Calculated properties

DFT-r2SCAN run on VRh₂Pt₆ (space group C2/m) finished: resistivity–mean free path product along the worst axis = 10.6 ×10⁻¹⁶ Ω m², transport spin polarisation = -8 %
DFT-r2SCAN run on Hf₂Ga₃ (space group Fdd2) finished: resistivity–mean free path product along the worst axis = 25.7 ×10⁻¹⁶ Ω m²
DFT-r2SCAN run on La₂NiIr₃Ga₄ (space group P4̄m2) finished: resistivity–mean free path product along the worst axis = 29.6 ×10⁻¹⁶ Ω m²
DFT-r2SCAN run on CaCo₄Ge₆ (space group I4̄2m) finished: resistivity–mean free path product along the worst axis = 56.8 ×10⁻¹⁶ Ω m²